Computed values

- (101)-oriented Ta₅RhPt₄ surface [P4/mmm, #123], film thickness 11.1 Å: BLYP calculated bandgap energy 0.00 eV